Simulation summary

Mn at the B position in BN (#216) (charge -1, spin 5/2, about Td symmetry, nucleus: B with 4 N at 1.50 to 1.59 Å, 2.6 Å from the atom with the most spin, mean of 12 alike) was studied in r2SCAN on HSE06 geometries, where its boron-11 quadrupole coupling constant (QCC) equals -0.58 MHz and its ∫(ρ↑ − ρ↓) dV over the atom's Voronoi cell equals 0.020 electrons.